Relaxed structures from a DFT study of the etch step (*N)2(*NH)SiH + HF(g) + HF(g) → (*N)(*NH)SiHF + *NH + HF(g) (HF breaking the Si-N back bond (to *N), with a second HF as the proton's relay) on β-Si3N4(0001) with 6.0 Si-H and 6.0 NH per nm²

They can include metastable forms, forms that only their symmetry keeps from distorting, and reference structures, such as a clean host or a free molecule. Many lattices were held, and may come from another functional. Learned potentials proposed many of the starting structures, and made any amorphous part.

A slab (2 F, 38 H, 60 N and 45 Si atoms), relaxed in r2SCAN+rVV10 with the first 60 atoms held:
145
Lattice="13.1581 0 0 -6.5791 11.3953 0 0 0 25" pbc="T T F"
H 10.907 0.976 6
H 6.859 1.361 6
H 1.971 1.461 6
H 4.328 4.775 6
H 0.28 5.159 6
H 8.55 5.26 6
H -2.251 8.573 6
H 6.859 8.958 6
H 1.971 9.058 6
H 4.546 1.866 6.36
H -0.657 2.727 6.36
H 9.269 3.005 6.359
H -2.033 5.664 6.36
H 5.922 6.525 6.36
H 2.689 6.803 6.359
H 4.546 9.463 6.36
H -0.657 10.323 6.36
H -3.89 10.602 6.359
N 8.772 0 7.197
Si 10.487 0.212 7.197
Si 7.731 1.379 7.197
Si 1.52 2.207 7.197
N -0.203 2.392 7.197
N 4.609 2.426 7.197
N 8.752 2.779 7.197
N 2.193 3.798 7.197
Si 3.908 4.011 7.197
Si 1.152 5.177 7.197
Si 8.099 6.006 7.197
N -1.97 6.225 7.197
N 6.376 6.191 7.197
N 2.173 6.577 7.197
N -4.386 7.597 7.197
Si -2.672 7.809 7.197
Si 7.731 8.975 7.197
Si 1.52 9.804 7.197
N -0.203 9.989 7.197
N 4.609 10.023 7.197
N -4.406 10.375 7.197
N 4.386 0 8.649
N 10.985 1.02 8.649
N 1.97 1.372 8.649
N 6.783 1.406 8.649
Si 5.059 1.591 8.649
Si -1.152 2.42 8.649
Si 9.251 3.586 8.649
N -2.193 3.799 8.649
N 4.406 4.818 8.649
N 0.203 5.205 8.649
N 8.549 5.171 8.649
Si -1.52 5.389 8.649
Si 5.427 6.218 8.649
Si 2.672 7.384 8.649
N 4.386 7.597 8.649
N -2.173 8.617 8.649
N 1.97 8.969 8.649
N 6.782 9.003 8.649
Si 5.059 9.188 8.649
Si -1.152 10.017 8.649
Si -3.908 11.183 8.649
N 8.772 0 10.107
Si 10.488 0.202 10.094
Si 7.741 1.386 10.094
Si 1.506 2.211 10.092
N -0.218 2.393 10.103
N 4.616 2.413 10.103
N 8.758 2.792 10.101
N 2.193 3.798 10.129
Si 3.91 3.998 10.092
Si 1.161 5.186 10.091
Si 8.089 6.009 10.095
N -1.96 6.212 10.103
N 6.36 6.186 10.103
N 2.183 6.588 10.102
N -4.386 7.597 10.108
Si -2.669 7.798 10.094
Si 7.74 8.982 10.094
Si 1.509 9.809 10.093
N -0.218 9.989 10.102
N 4.616 10.01 10.102
N -4.399 10.39 10.103
N 10.961 1.022 11.531
N 1.994 1.396 11.529
N 6.793 1.388 11.532
N 4.376 4.822 11.533
N 0.213 5.179 11.528
N 8.56 5.188 11.532
N -2.195 8.617 11.532
N 1.983 8.987 11.529
N 6.793 8.983 11.531
Si 5.08 1.586 11.565
Si -1.165 2.405 11.569
Si 9.24 3.6 11.568
Si -1.509 5.385 11.567
Si 5.419 6.207 11.567
Si 2.669 7.404 11.561
Si 5.078 9.19 11.567
Si -1.158 9.998 11.568
Si -3.91 11.196 11.567
N 10.962 3.798 11.671
N 4.389 7.598 11.674
N -2.19 11.393 11.679
N -0.148 2.369 12.946
N 4.6 2.488 12.947
N 2.131 6.536 12.941
N -0.141 9.956 12.95
N 4.605 10.088 12.948
N -4.461 10.342 12.95
Si 10.478 0.255 13.01
Si 7.704 1.348 13.008
Si 1.542 2.169 13.001
N 8.7 2.741 12.952
Si 3.919 4.054 13.006
Si 1.103 5.172 13.002
Si 8.139 5.994 13.008
N 6.432 6.161 12.951
N -1.972 6.286 12.951
Si -2.682 7.846 13.007
Si 7.702 8.945 13.005
Si 1.565 9.793 13.006
N 8.773 -0.001 13.148
N -4.386 7.596 13.148
N 2.19 3.798 13.251
H 4.575 1.942 13.8
H -0.582 2.63 13.829
H 9.211 2.972 13.797
H -2.014 5.732 13.8
H 5.98 6.491 13.796
H 2.601 6.797 13.8
H 4.599 9.55 13.806
H -0.6 10.254 13.802
H -3.957 10.573 13.797
H 10.952 1.038 14.168
H 1.997 1.385 14.165
H 6.783 1.36 14.165
H 4.379 4.832 14.173
H 0.202 5.196 14.164
H 8.581 5.196 14.169
H -2.213 8.635 14.167
H 2.01 8.989 14.163
H 6.786 8.958 14.165
H 2.135 3.802 14.815
F -0.405 3.103 15.837
F 2.018 3.796 15.814
H 0.498 3.383 15.948

A slab (2 F, 38 H, 60 N and 45 Si atoms), relaxed in r2SCAN+rVV10 with the first 60 atoms held:
145
Lattice="13.1581 0 0 -6.5791 11.3953 0 0 0 25" pbc="T T F"
H 10.907 0.976 6
H 6.859 1.361 6
H 1.971 1.461 6
H 4.328 4.775 6
H 0.28 5.159 6
H 8.55 5.26 6
H -2.251 8.573 6
H 6.859 8.958 6
H 1.971 9.058 6
H 4.546 1.866 6.36
H -0.657 2.727 6.36
H 9.269 3.005 6.359
H -2.033 5.664 6.36
H 5.922 6.525 6.36
H 2.689 6.803 6.359
H 4.546 9.463 6.36
H -0.657 10.323 6.36
H -3.89 10.602 6.359
N 8.772 0 7.197
Si 10.487 0.212 7.197
Si 7.731 1.379 7.197
Si 1.52 2.207 7.197
N -0.203 2.392 7.197
N 4.609 2.426 7.197
N 8.752 2.779 7.197
N 2.193 3.798 7.197
Si 3.908 4.011 7.197
Si 1.152 5.177 7.197
Si 8.099 6.006 7.197
N -1.97 6.225 7.197
N 6.376 6.191 7.197
N 2.173 6.577 7.197
N -4.386 7.597 7.197
Si -2.672 7.809 7.197
Si 7.731 8.975 7.197
Si 1.52 9.804 7.197
N -0.203 9.989 7.197
N 4.609 10.023 7.197
N -4.406 10.375 7.197
N 4.386 0 8.649
N 10.985 1.02 8.649
N 1.97 1.372 8.649
N 6.783 1.406 8.649
Si 5.059 1.591 8.649
Si -1.152 2.42 8.649
Si 9.251 3.586 8.649
N -2.193 3.799 8.649
N 4.406 4.818 8.649
N 0.203 5.205 8.649
N 8.549 5.171 8.649
Si -1.52 5.389 8.649
Si 5.427 6.218 8.649
Si 2.672 7.384 8.649
N 4.386 7.597 8.649
N -2.173 8.617 8.649
N 1.97 8.969 8.649
N 6.782 9.003 8.649
Si 5.059 9.188 8.649
Si -1.152 10.017 8.649
Si -3.908 11.183 8.649
Si 10.484 0.197 10.088
Si 7.742 1.38 10.09
Si 1.507 2.196 10.128
N -0.218 2.395 10.092
N 4.623 2.415 10.102
N 8.761 2.786 10.098
N 2.197 3.796 10.15
Si 3.911 3.993 10.086
Si 1.166 5.178 10.087
Si 8.095 6.012 10.093
N -1.956 6.21 10.105
N 6.365 6.191 10.098
N 2.181 6.587 10.102
N -4.382 7.599 10.108
Si -2.666 7.8 10.096
Si 7.744 8.989 10.093
Si 1.502 9.807 10.092
N -0.223 9.99 10.105
N 4.616 10.008 10.102
N -4.403 10.402 10.111
N 2.191 11.389 10.1
N 10.949 1.018 11.521
N 6.798 1.374 11.525
Si -1.159 2.387 11.548
N 4.387 4.833 11.516
N 0.215 5.163 11.529
N 8.565 5.181 11.527
N -2.189 8.612 11.535
N 1.977 8.985 11.53
N 6.79 8.963 11.526
N 1.961 1.42 11.587
Si 5.087 1.58 11.56
Si 9.243 3.59 11.564
Si -1.514 5.374 11.565
Si 5.428 6.222 11.558
Si 2.667 7.408 11.557
Si 5.081 9.192 11.566
Si -1.169 10.006 11.572
Si -3.936 11.23 11.584
N 4.378 0.005 11.685
N 10.967 3.786 11.673
N 4.386 7.6 11.679
N -0.158 2.33 12.924
N 4.677 2.506 12.947
N 8.697 2.736 12.947
N 6.434 6.152 12.947
N 2.121 6.538 12.94
N 4.613 10.092 12.948
N -4.464 10.314 12.943
Si 10.476 0.254 13.002
Si 7.7 1.341 13.005
Si 4.012 4.059 12.988
Si 1.087 5.189 12.996
Si 8.142 5.98 13.003
N -1.962 6.281 12.952
Si -2.68 7.844 13.008
Si 7.703 8.925 13
Si 1.557 9.794 13.006
N -0.148 9.961 12.952
N 8.776 7.578 13.149
N 2.194 11.39 13.146
Si 1.51 2.071 13.229
N 2.234 3.802 13.318
H 4.519 1.943 13.775
H -0.653 2.579 13.772
H 9.195 2.975 13.796
H -2.064 5.713 13.786
H 5.992 6.508 13.786
H 2.594 6.797 13.798
H 4.618 9.559 13.809
H -0.602 10.276 13.801
H -4.019 10.593 13.808
H 2.469 1.196 13.932
H 10.942 1.04 14.162
H 6.788 1.35 14.166
H 4.401 4.857 14.16
H 0.226 5.153 14.187
H 8.584 5.176 14.162
H -2.212 8.624 14.171
H 6.783 8.929 14.158
H 2.003 8.986 14.162
H 2.293 3.887 14.35
F 0.984 2.348 15.034
H 2.024 2.89 15.84
F 2.8 3.436 16.092

A slab (2 F, 38 H, 60 N and 45 Si atoms), relaxed in r2SCAN+rVV10 with the first 60 atoms held:
145
Lattice="13.1581 0 0 -6.5791 11.3953 0 0 0 25" pbc="T T F"
H 10.907 0.976 6
H 6.859 1.361 6
H 1.971 1.461 6
H 4.328 4.775 6
H 0.28 5.159 6
H 8.55 5.26 6
H -2.251 8.573 6
H 6.859 8.958 6
H 1.971 9.058 6
H 4.546 1.866 6.36
H -0.657 2.727 6.36
H 9.269 3.005 6.359
H -2.033 5.664 6.36
H 5.922 6.525 6.36
H 2.689 6.803 6.359
H 4.546 9.463 6.36
H -0.657 10.323 6.36
H -3.89 10.602 6.359
N 8.772 0 7.197
Si 10.487 0.212 7.197
Si 7.731 1.379 7.197
Si 1.52 2.207 7.197
N -0.203 2.392 7.197
N 4.609 2.426 7.197
N 8.752 2.779 7.197
N 2.193 3.798 7.197
Si 3.908 4.011 7.197
Si 1.152 5.177 7.197
Si 8.099 6.006 7.197
N -1.97 6.225 7.197
N 6.376 6.191 7.197
N 2.173 6.577 7.197
N -4.386 7.597 7.197
Si -2.672 7.809 7.197
Si 7.731 8.975 7.197
Si 1.52 9.804 7.197
N -0.203 9.989 7.197
N 4.609 10.023 7.197
N -4.406 10.375 7.197
N 4.386 0 8.649
N 10.985 1.02 8.649
N 1.97 1.372 8.649
N 6.783 1.406 8.649
Si 5.059 1.591 8.649
Si -1.152 2.42 8.649
Si 9.251 3.586 8.649
N -2.193 3.799 8.649
N 4.406 4.818 8.649
N 0.203 5.205 8.649
N 8.549 5.171 8.649
Si -1.52 5.389 8.649
Si 5.427 6.218 8.649
Si 2.672 7.384 8.649
N 4.386 7.597 8.649
N -2.173 8.617 8.649
N 1.97 8.969 8.649
N 6.782 9.003 8.649
Si 5.059 9.188 8.649
Si -1.152 10.017 8.649
Si -3.908 11.183 8.649
Si 10.484 0.198 10.089
Si 7.744 1.381 10.089
Si 1.506 2.197 10.122
N -0.218 2.396 10.091
N 4.624 2.418 10.101
N 8.761 2.787 10.099
Si 3.91 3.994 10.088
Si 1.165 5.18 10.087
Si 8.095 6.011 10.093
N -1.954 6.211 10.105
N 6.364 6.187 10.099
N 2.18 6.587 10.103
N -4.382 7.597 10.106
Si -2.667 7.801 10.097
Si 7.744 8.987 10.094
Si 1.502 9.808 10.092
N -0.223 9.989 10.105
N 4.617 10.009 10.103
N -4.401 10.398 10.113
N 2.192 11.389 10.101
N 2.196 3.798 10.153
N 10.948 1.021 11.522
N 6.8 1.377 11.524
Si -1.157 2.387 11.55
N 4.384 4.834 11.524
N 0.214 5.164 11.531
N 8.563 5.18 11.528
N -2.193 8.616 11.536
N 1.978 8.987 11.53
N 6.789 8.95 11.524
N 1.964 1.417 11.571
Si 5.089 1.58 11.554
Si 9.244 3.59 11.565
Si -1.517 5.377 11.567
Si 5.429 6.224 11.56
Si 2.668 7.411 11.555
Si 5.084 9.191 11.566
Si -1.17 10.007 11.572
Si -3.934 11.225 11.591
N 4.381 0.008 11.68
N 10.968 3.787 11.678
N 4.385 7.6 11.679
N -0.147 2.324 12.922
N 4.68 2.507 12.945
N 8.696 2.737 12.949
N 2.124 6.539 12.938
N 4.616 10.093 12.946
N -4.473 10.322 12.949
Si 10.478 0.253 13.002
Si 7.701 1.341 13.005
Si 4.014 4.057 12.992
Si 1.085 5.195 12.994
Si 8.142 5.984 13.003
N 6.431 6.146 12.951
N -1.963 6.286 12.953
Si -2.685 7.851 13.012
Si 7.701 8.932 13.002
Si 1.558 9.795 13.007
N -0.147 9.962 12.951
N 8.772 7.581 13.145
N 2.196 11.39 13.148
Si 1.528 2.059 13.207
N 2.234 3.8 13.321
H 4.496 1.919 13.75
H -0.636 2.57 13.774
H 9.204 2.968 13.794
H -2.064 5.718 13.787
H 6.002 6.554 13.775
H 2.59 6.813 13.795
H 4.681 9.586 13.82
H -0.607 10.268 13.801
H 2.538 1.205 13.863
H -4.215 10.698 13.857
H 10.947 1.037 14.164
H 6.788 1.35 14.165
H 4.398 4.838 14.182
H 0.235 5.155 14.194
H 8.587 5.181 14.162
H -2.212 8.623 14.176
H 6.779 8.931 14.157
H 2.001 8.986 14.164
H 2.212 3.821 14.352
F 1.086 2.313 15.005
H 1.287 0.906 15.618
F -5.131 11.387 15.847

A slab (2 F, 38 H, 60 N and 45 Si atoms), relaxed in r2SCAN+rVV10 with the first 60 atoms held:
145
Lattice="13.1581 0 0 -6.5791 11.3953 0 0 0 25" pbc="T T F"
H 10.907 0.976 6
H 6.859 1.361 6
H 1.971 1.461 6
H 4.328 4.775 6
H 0.28 5.159 6
H 8.55 5.26 6
H -2.251 8.573 6
H 6.859 8.958 6
H 1.971 9.058 6
H 4.546 1.866 6.36
H -0.657 2.727 6.36
H 9.269 3.005 6.359
H -2.033 5.664 6.36
H 5.922 6.525 6.36
H 2.689 6.803 6.359
H 4.546 9.463 6.36
H -0.657 10.323 6.36
H -3.89 10.602 6.359
N 8.772 0 7.197
Si 10.487 0.212 7.197
Si 7.731 1.379 7.197
Si 1.52 2.207 7.197
N -0.203 2.392 7.197
N 4.609 2.426 7.197
N 8.752 2.779 7.197
N 2.193 3.798 7.197
Si 3.908 4.011 7.197
Si 1.152 5.177 7.197
Si 8.099 6.006 7.197
N -1.97 6.225 7.197
N 6.376 6.191 7.197
N 2.173 6.577 7.197
N -4.386 7.597 7.197
Si -2.672 7.809 7.197
Si 7.731 8.975 7.197
Si 1.52 9.804 7.197
N -0.203 9.989 7.197
N 4.609 10.023 7.197
N -4.406 10.375 7.197
N 4.386 0 8.649
N 10.985 1.02 8.649
N 1.97 1.372 8.649
N 6.783 1.406 8.649
Si 5.059 1.591 8.649
Si -1.152 2.42 8.649
Si 9.251 3.586 8.649
N -2.193 3.799 8.649
N 4.406 4.818 8.649
N 0.203 5.205 8.649
N 8.549 5.171 8.649
Si -1.52 5.389 8.649
Si 5.427 6.218 8.649
Si 2.672 7.384 8.649
N 4.386 7.597 8.649
N -2.173 8.617 8.649
N 1.97 8.969 8.649
N 6.782 9.003 8.649
Si 5.059 9.188 8.649
Si -1.152 10.017 8.649
Si -3.908 11.183 8.649
N 8.778 0.017 10.104
Si 10.495 0.208 10.094
Si 7.739 1.395 10.093
Si 1.485 2.18 10.137
N -0.23 2.416 10.099
N 4.601 2.407 10.101
N 8.758 2.798 10.103
Si 3.906 3.998 10.11
Si 1.162 5.175 10.11
Si 8.086 6.008 10.092
N -1.956 6.216 10.101
N 6.362 6.199 10.098
N 2.188 6.582 10.098
N 8.774 7.588 10.117
Si -2.667 7.799 10.092
Si 7.741 8.968 10.087
Si 1.517 9.827 10.081
N -0.209 9.995 10.093
N 4.623 10.018 10.101
N -4.353 10.332 10.069
N 2.19 3.767 10.177
N 10.98 1.035 11.532
N 6.79 1.408 11.53
Si -1.194 2.458 11.54
N 8.544 5.193 11.533
Si 2.661 7.434 11.547
N -2.176 8.612 11.528
N 1.993 9.02 11.511
N 6.805 9.023 11.537
Si -3.862 11.111 11.527
N 1.807 1.195 11.557
Si 5.076 1.59 11.56
Si 9.228 3.616 11.564
N 4.4 4.822 11.551
N 0.228 5.209 11.553
Si -1.488 5.406 11.568
Si 5.421 6.221 11.562
Si 5.078 9.199 11.568
Si -1.137 9.992 11.558
N -2.171 11.389 11.649
N 10.944 3.832 11.661
N 4.388 7.608 11.661
N -0.156 2.528 12.907
N 4.546 2.456 12.933
N 8.698 2.755 12.949
N 6.444 6.22 12.937
N 2.075 6.661 12.944
N -0.133 9.963 12.944
N 4.55 10.082 12.936
N -4.332 10.261 12.935
Si 10.463 0.267 13.002
Si 7.693 1.367 13.008
Si 1.124 5.242 13.05
Si 8.14 5.997 13.008
N -1.962 6.29 12.956
Si -2.664 7.847 13.007
Si 7.729 8.925 13.003
Si 1.575 9.807 12.998
N 8.762 0.023 13.142
Si 1.075 1.375 13.099
Si 3.999 4.072 13.058
N -4.363 7.583 13.159
N 2.318 4.07 13.418
H 4.37 1.86 13.734
H 2.683 6.792 13.745
H -3.688 10.336 13.715
F 0.213 0.191 13.844
H -0.672 2.747 13.753
H 9.183 3.009 13.801
H -2.007 5.735 13.801
H 5.981 6.51 13.789
H 4.56 9.551 13.798
H -0.592 10.266 13.794
H 2.065 3.394 14.126
H 10.93 1.057 14.16
H 6.774 1.388 14.165
H 2.048 1.581 14.184
H 4.689 4.764 14.17
H 0.17 5.227 14.179
H 8.562 5.184 14.168
H -2.194 8.639 14.163
H 2.022 9.027 14.167
H 6.803 8.964 14.151
H -5.511 10.946 15.18
F -4.91 10.678 15.848

A slab (2 F, 38 H, 60 N and 45 Si atoms), relaxed in r2SCAN+rVV10 with the first 60 atoms held:
145
Lattice="13.1581 0 0 -6.5791 11.3953 0 0 0 25" pbc="T T F"
H 10.907 0.976 6
H 6.859 1.361 6
H 1.971 1.461 6
H 4.328 4.775 6
H 0.28 5.159 6
H 8.55 5.26 6
H -2.251 8.573 6
H 6.859 8.958 6
H 1.971 9.058 6
H 4.546 1.866 6.36
H -0.657 2.727 6.36
H 9.269 3.005 6.359
H -2.033 5.664 6.36
H 5.922 6.525 6.36
H 2.689 6.803 6.359
H 4.546 9.463 6.36
H -0.657 10.323 6.36
H -3.89 10.602 6.359
N 8.772 0 7.197
Si 10.487 0.212 7.197
Si 7.731 1.379 7.197
Si 1.52 2.207 7.197
N -0.203 2.392 7.197
N 4.609 2.426 7.197
N 8.752 2.779 7.197
N 2.193 3.798 7.197
Si 3.908 4.011 7.197
Si 1.152 5.177 7.197
Si 8.099 6.006 7.197
N -1.97 6.225 7.197
N 6.376 6.191 7.197
N 2.173 6.577 7.197
N -4.386 7.597 7.197
Si -2.672 7.809 7.197
Si 7.731 8.975 7.197
Si 1.52 9.804 7.197
N -0.203 9.989 7.197
N 4.609 10.023 7.197
N -4.406 10.375 7.197
N 4.386 0 8.649
N 10.985 1.02 8.649
N 1.97 1.372 8.649
N 6.783 1.406 8.649
Si 5.059 1.591 8.649
Si -1.152 2.42 8.649
Si 9.251 3.586 8.649
N -2.193 3.799 8.649
N 4.406 4.818 8.649
N 0.203 5.205 8.649
N 8.549 5.171 8.649
Si -1.52 5.389 8.649
Si 5.427 6.218 8.649
Si 2.672 7.384 8.649
N 4.386 7.597 8.649
N -2.173 8.617 8.649
N 1.97 8.969 8.649
N 6.782 9.003 8.649
Si 5.059 9.188 8.649
Si -1.152 10.017 8.649
Si -3.908 11.183 8.649
N 8.771 0.002 10.108
Si 10.487 0.205 10.095
Si 7.737 1.385 10.095
Si 1.508 2.213 10.09
N -0.217 2.392 10.101
N 4.613 2.406 10.106
N 8.758 2.79 10.102
N 2.196 3.798 10.107
Si 3.912 3.998 10.094
Si 1.163 5.184 10.093
Si 8.091 6.009 10.092
N -1.961 6.213 10.105
N 6.365 6.194 10.1
N 2.184 6.59 10.103
N -4.384 7.597 10.109
Si -2.669 7.797 10.093
Si 7.741 8.981 10.087
Si 1.51 9.81 10.094
N -0.221 9.99 10.105
N 4.616 10.012 10.102
N -4.399 10.39 10.11
N 10.962 1.025 11.531
N 1.981 1.393 11.529
N 6.785 1.379 11.532
N 4.395 4.822 11.528
N 0.217 5.186 11.53
N 8.571 5.187 11.527
N -2.202 8.622 11.537
N 1.989 8.991 11.529
N 6.791 8.984 11.521
Si 5.07 1.587 11.575
Si -1.153 2.402 11.572
Si 9.248 3.596 11.565
Si -1.495 5.38 11.565
Si 5.423 6.207 11.563
Si 2.667 7.403 11.566
Si 5.071 9.19 11.566
Si -1.159 10.001 11.573
Si -3.934 11.205 11.578
N -2.189 3.794 11.675
N 4.39 7.598 11.676
N -2.209 11.384 11.711
N -0.13 2.361 12.946
N 8.695 2.743 12.948
N 6.449 6.173 12.942
N 4.617 10.096 12.949
Si 10.481 0.259 13.01
Si 7.702 1.347 13.005
Si 1.576 2.229 12.996
N 4.604 2.497 12.953
Si 3.905 4.063 13.004
Si 1.123 5.162 13.009
Si 8.152 5.984 13.002
N -1.953 6.278 12.956
N 2.117 6.557 12.951
Si -2.659 7.83 13.004
Si 7.685 8.888 12.988
Si 1.57 9.794 13.006
N -0.14 9.954 12.952
N -4.534 10.373 13.019
N 8.776 0.001 13.148
N 2.204 3.824 13.135
N -4.362 7.589 13.14
H -3.782 10.346 13.708
H 4.547 1.947 13.802
H -0.569 2.615 13.826
H 9.216 2.961 13.791
H -1.96 5.732 13.809
H 5.985 6.45 13.798
H 2.597 6.814 13.804
H 4.656 9.576 13.818
H -0.587 10.283 13.8
H 2.081 1.445 14.137
H 6.754 8.856 14.127
H 10.949 1.046 14.166
H 6.785 1.357 14.165
H 4.381 4.849 14.163
H 0.215 5.169 14.172
H 8.591 5.194 14.169
H -2.211 8.638 14.162
H 2.014 8.997 14.168
H -5.596 11.08 14.206
F -6.119 11.213 15.019
H 0.041 1.277 15.559
F -0.217 2.143 15.837

A slab (2 F, 38 H, 60 N and 45 Si atoms), relaxed in r2SCAN+rVV10 with the first 60 atoms held:
145
Lattice="13.1581 0 0 -6.5791 11.3953 0 0 0 25" pbc="T T F"
H 10.907 0.976 6
H 6.859 1.361 6
H 1.971 1.461 6
H 4.328 4.775 6
H 0.28 5.159 6
H 8.55 5.26 6
H -2.251 8.573 6
H 6.859 8.958 6
H 1.971 9.058 6
H 4.546 1.866 6.36
H -0.657 2.727 6.36
H 9.269 3.005 6.359
H -2.033 5.664 6.36
H 5.922 6.525 6.36
H 2.689 6.803 6.359
H 4.546 9.463 6.36
H -0.657 10.323 6.36
H -3.89 10.602 6.359
N 8.772 0 7.197
Si 10.487 0.212 7.197
Si 7.731 1.379 7.197
Si 1.52 2.207 7.197
N -0.203 2.392 7.197
N 4.609 2.426 7.197
N 8.752 2.779 7.197
N 2.193 3.798 7.197
Si 3.908 4.011 7.197
Si 1.152 5.177 7.197
Si 8.099 6.006 7.197
N -1.97 6.225 7.197
N 6.376 6.191 7.197
N 2.173 6.577 7.197
N -4.386 7.597 7.197
Si -2.672 7.809 7.197
Si 7.731 8.975 7.197
Si 1.52 9.804 7.197
N -0.203 9.989 7.197
N 4.609 10.023 7.197
N -4.406 10.375 7.197
N 4.386 0 8.649
N 10.985 1.02 8.649
N 1.97 1.372 8.649
N 6.783 1.406 8.649
Si 5.059 1.591 8.649
Si -1.152 2.42 8.649
Si 9.251 3.586 8.649
N -2.193 3.799 8.649
N 4.406 4.818 8.649
N 0.203 5.205 8.649
N 8.549 5.171 8.649
Si -1.52 5.389 8.649
Si 5.427 6.218 8.649
Si 2.672 7.384 8.649
N 4.386 7.597 8.649
N -2.173 8.617 8.649
N 1.97 8.969 8.649
N 6.782 9.003 8.649
Si 5.059 9.188 8.649
Si -1.152 10.017 8.649
Si -3.908 11.183 8.649
N 8.772 0 10.108
Si 10.488 0.202 10.094
Si 7.74 1.386 10.094
Si 1.506 2.211 10.092
N -0.218 2.392 10.103
N 4.617 2.413 10.103
N 8.758 2.792 10.101
N 2.193 3.798 10.129
Si 3.911 3.998 10.093
Si 1.162 5.186 10.091
Si 8.089 6.009 10.095
N -1.96 6.212 10.103
N 6.359 6.185 10.103
N 2.184 6.587 10.101
N -4.386 7.596 10.108
Si -2.669 7.798 10.094
Si 7.74 8.982 10.093
Si 1.509 9.809 10.093
N -0.218 9.989 10.102
N 4.616 10.01 10.102
N -4.399 10.39 10.103
N 10.961 1.021 11.53
N 1.993 1.396 11.529
N 6.794 1.389 11.532
N 4.375 4.822 11.534
N 0.213 5.179 11.527
N 8.56 5.188 11.532
N -2.195 8.617 11.532
N 1.984 8.986 11.529
N 6.793 8.983 11.53
Si 5.081 1.587 11.566
Si -1.166 2.405 11.569
Si 9.24 3.6 11.568
Si -1.508 5.385 11.567
Si 5.42 6.206 11.568
Si 2.67 7.405 11.561
Si 5.079 9.19 11.567
Si -1.158 9.998 11.568
Si -3.91 11.196 11.567
N 10.962 3.798 11.671
N 4.39 7.598 11.675
N -2.19 11.394 11.68
N -0.15 2.369 12.947
N 4.599 2.488 12.948
N 2.131 6.537 12.94
N -0.142 9.955 12.949
N 4.606 10.089 12.948
N -4.461 10.342 12.949
Si 10.478 0.255 13.01
Si 7.704 1.348 13.008
Si 1.539 2.169 13.001
N 8.701 2.741 12.952
Si 3.916 4.054 13.008
Si 1.102 5.174 13.001
Si 8.141 5.993 13.008
N 6.433 6.159 12.951
N -1.97 6.286 12.951
Si -2.681 7.846 13.007
Si 7.703 8.945 13.005
Si 1.565 9.793 13.005
N -4.385 7.596 13.148
N 2.194 11.394 13.149
N 2.187 3.798 13.254
H 4.569 1.941 13.8
H -0.586 2.638 13.827
H 9.211 2.973 13.797
H -2.005 5.734 13.801
H 5.983 6.492 13.795
H 2.596 6.802 13.8
H 4.601 9.55 13.806
H -0.6 10.252 13.802
H -3.953 10.569 13.796
H 10.951 1.039 14.167
H 1.994 1.384 14.165
H 6.783 1.36 14.164
H 4.373 4.834 14.174
H 0.2 5.201 14.162
H 8.587 5.194 14.167
H -2.212 8.635 14.165
H 2.01 8.988 14.162
H 6.786 8.959 14.164
H 2.105 3.799 14.813
F -0.469 3.161 15.82
F 1.966 3.793 15.81
H 0.441 3.42 15.929
